According to r²SCAN+D3(BJ), Ti4SbN2S in P-6m2 has an E_form of -1.54 eV atom⁻¹.
According to rev-vdW-DF2, ScBiSb2S6 in Cm has a BiSbS3–ScSbS3 mixing energy (C2/m endmembers as reference) of 9.586 meV atom⁻¹.
At the WC level, the (001) surface of NaCdAs in Pnma (8.0 Å film) shows an ionization energy of 2.99 eV.
According to GGA-PBEsol, neutral interstitial silicon in ZrPtSi2 in P2_1/m (32-atom cell, from the pure elements) has an E_f of 3.37 eV.